Simulation summary

BLYP predicts that the neutral point defect V_Ca (6-fold site) in Ca2RhGeSn (C2/m) (30-atom cell, from the pure elements) (remark: doubtful: it includes the strain energy of another functional's geometry) has a formation energy of 1.9 eV.
PBEsol+DMFT predicts that the point defect Al_Mo in a sheet of molybdenum(IV) telluride (11.1% Al) has a largest lasting moment of a d shell in the paramagnet of 0.275 μB and a largest instantaneous moment of a d shell of 1.813 μB.